DFT results

With PBEsol, we obtain for a freestanding sheet of SSeW (-1.6% biaxial strain in its plane) (remark: without LO-TO splitting) a highest phonon wavenumber at q = 0 (without LO–TO splitting) of 425 cm⁻¹.